1. GaZr2GeTe2 (space group P-4m2): phonons alone in r²SCAN, at 300 K electron MFP at 300 K from r²SCAN 13.0 nm
2. cubic Na-Cd compound NaCd₃ (space group Pm3̄m): phonons alone in r²SCAN, at 300 K electron MFP at 300 K from r²SCAN 9.5 nm
3. rhombohedral titanium gold carbide (Ti₃Au₂C₂) (space group R3̄m): phonons alone in r²SCAN, at 300 K electron MFP at 300 K from r²SCAN 6.6 nm
4. rock-salt LaS (space group Fm-3m): phonons alone in r²SCAN, at 300 K electron MFP at 300 K from r²SCAN 6.9 nm
5. tetragonal Rh-Pd-Pb compound RhPdPb₄ (space group I422): phonons alone in r²SCAN, at 300 K electron MFP at 300 K from r²SCAN 3.8 nm
6. cubic rubidium platinum phosphide (RbPtP) (space group P2₁3): phonons alone in r²SCAN, at 300 K electron MFP at 300 K from r²SCAN 10.2 nm
7. Na2Ti5C3O4 (space group R-3m): phonons alone in r²SCAN, at 300 K electron MFP at 300 K from r²SCAN 9.5 nm
8. BaGa3Al (space group I-4m2): phonons alone in r²SCAN, at 300 K electron MFP at 300 K from r²SCAN 11.5 nm
9. rhombohedral Ba₃Ge₂C₆H₃ (space group R3m): phonons alone in r²SCAN, at 300 K electron MFP at 300 K from r²SCAN 23.9 nm
10. LaRhH3 (space group Pm-3m): phonons alone in r²SCAN, at 300 K electron MFP at 300 K from r²SCAN 6.2 nm
11. rhombohedral lithium yttrium copper silicide (Li₂YCu₂Si₂) (space group R3̄m): phonons alone in r²SCAN, at 300 K electron MFP at 300 K from r²SCAN 14.8 nm
12. hexagonal scandium ruthenium phosphide (ScRu₆P₄) (space group P6̄m2): phonons alone in r²SCAN, at 300 K electron MFP at 300 K from r²SCAN 4.8 nm